DFT results

ordered Mg0.25Cd0.25Hg0.25Zn0.25S (I-4) | WC | effective mass of electrons: 0.15 m₀